DFT results

- wurtzite AlN in #186, Ru_Al center, charge -2, spin 3/2, about C3v symmetry, nucleus: Al with 4 N at 1.81 to 1.92 Å, 3.1 Å from the atom with the most spin, mean of 6 alike: DD-PBE0 on HSE06 geometries (remark: the isotropic part lacks core polarization) isotropic ²⁷Al hyperfine coupling a -0.82 MHz, axial ²⁷Al hyperfine coupling b (A∥ = a + 2b) 0.58 MHz
- θ-Al2O3 in #12, Hf_Al center, charge 0, spin 1/2, on the Al site with 6 O at a mean 1.93 Å, about Cs symmetry, nucleus: Al with 4 O at 1.76 to 1.79 Å, 3.0 Å from the atom with the most spin, mean of 2 alike: r2SCAN on HSE06 geometries (remark: the isotropic part lacks core polarization) isotropic ²⁷Al hyperfine coupling a 15.2 MHz, axial ²⁷Al hyperfine coupling b (A∥ = a + 2b) 5.60 MHz